With r2SCAN, we obtain for orthorhombic Pd-Cu-Ga compound Pd3CuGa in Cmcm a L* value of 80, a color coordinate a* of 1, a CIE b* of 6 and a C* (CIELAB color) of 6.
Calculations on orthorhombic Sc-Pd-Au compound Sc6Pd5Au in Cmmm with r2SCAN yield a volume per atom of 18 A^3/atom.
With r2SCAN+rVV10, we obtain for monoclinic Br3 F2 Pu2 in C2/m a formation energy relative to the convex hull of 32 meV per atom, a cohesive energy (E_coh) of 4.70 eV atom⁻¹, a ρ_calc of 7.15 g/cc and a formation energy with SOC of -2.687 eV atom⁻¹.
With r2SCAN, we obtain for triclinic ordered Ag2Ga0.5Al0.5 in P-1 a 3p-projected electron count per Al site in the occupied bands of 2.5 and an E_F-referenced center of mass of the occupied Al 3p partial DOS of -3.91 eV.